[r2SCAN meta-GGA] PtAu2Al6 [I4/mmm]: ratio of the second-greatest to the greatest of the three principal plasma energies = 1